Computed values

Compound; Symmetry; Method; Result
Ba3OsO6; #2; r²SCAN; "electric field gradient Vzz at Os -17.3 ×10²¹ V/m²; osmium electric field gradient (EFG) asymmetry parameter 0.08; magnitude of e²qQ/h at the Os site 359 MHz; highest Os NQR frequency 180 MHz"
Hf2Pt; #139; r²SCAN; "electric field gradient Vzz at Hf 10.6 ×10²¹ V/m²; magnitude of e²qQ/h at the Hf site 864 MHz; highest Hf NQR frequency 185 MHz; electric field gradient Vzz at Pt -19.7 ×10²¹ V/m²; platinum electric field gradient (EFG) asymmetry parameter 0.00"
NbVPt2; #65; r²SCAN; "electric field gradient Vzz at Pt -9.60 ×10²¹ V/m²; platinum electric field gradient (EFG) asymmetry parameter 0.55"
Sc4Ni2Ir; #166; r²SCAN; "electric field gradient Vzz at Ir 1.21 ×10²¹ V/m²; iridium electric field gradient (EFG) asymmetry parameter 0.00"
HgMoO4; #15; r²SCAN; "electric field gradient Vzz at Hg -52.2 ×10²¹ V/m²; mercury electric field gradient (EFG) asymmetry parameter 0.37; magnitude of e²qQ/h at the Hg site 489 MHz; highest Hg NQR frequency 250 MHz"
Zr3RhAu2Al3; #189; r²SCAN; "electric field gradient Vzz at Au -10.6 ×10²¹ V/m²; gold electric field gradient (EFG) asymmetry parameter 0.00; magnitude of e²qQ/h at the Au site 141 MHz; highest Au NQR frequency 70.3 MHz"
AuRh2Te4; #12; r²SCAN; "electric field gradient Vzz at Au -14.8 ×10²¹ V/m²; gold electric field gradient (EFG) asymmetry parameter 0.04; magnitude of e²qQ/h at the Au site 196 MHz; highest Au NQR frequency 97.8 MHz"
FrAgAu2S2; #12; r²SCAN+rVV10; "electric field gradient Vzz at Au -50.4 ×10²¹ V/m²; gold electric field gradient (EFG) asymmetry parameter 0.13"
NiAgAu; P4/nmm; r²SCAN; "electric field gradient Vzz at Au 0.86 ×10²¹ V/m²; gold electric field gradient (EFG) asymmetry parameter 0.00; magnitude of e²qQ/h at the Au site 11.4 MHz; highest Au NQR frequency 5.72 MHz"
ThCr2Si2-type SmIr2Si2; -; r²SCAN; "electric field gradient Vzz at Ir -3.66 ×10²¹ V/m²; iridium electric field gradient (EFG) asymmetry parameter 0.00; magnitude of e²qQ/h at the Ir site 72.2 MHz; highest Ir NQR frequency 36.1 MHz"
Th3Au2Si4; #12; r²SCAN; "electric field gradient Vzz at Au 7.43 ×10²¹ V/m²; gold electric field gradient (EFG) asymmetry parameter 0.69; magnitude of e²qQ/h at the Au site 98.2 MHz; highest Au NQR frequency 52.9 MHz"
Y2PtAu; #26; r²SCAN; "electric field gradient Vzz at Pt -17.3 ×10²¹ V/m²; platinum electric field gradient (EFG) asymmetry parameter 0.70; electric field gradient Vzz at Au -18.7 ×10²¹ V/m²; gold electric field gradient (EFG) asymmetry parameter 0.92; magnitude of e²qQ/h at the Au site 247 MHz; highest Au NQR frequency 140 MHz"
Ti3Pt2Si3; #63; r²SCAN; "electric field gradient Vzz at Pt -11.0 ×10²¹ V/m²; platinum electric field gradient (EFG) asymmetry parameter 0.67"
Sc3PtSn3; #12; r²SCAN; "electric field gradient Vzz at Pt 8.31 ×10²¹ V/m²; platinum electric field gradient (EFG) asymmetry parameter 0.83"
ScAuZn; P-62m; r²SCAN; electric field gradient Vzz at Zn 2.09 ×10²¹ V/m²
Ca8Pt2Ge; #8; r²SCAN; "electric field gradient Vzz at Pt -13.1 ×10²¹ V/m²; platinum electric field gradient (EFG) asymmetry parameter 0.41"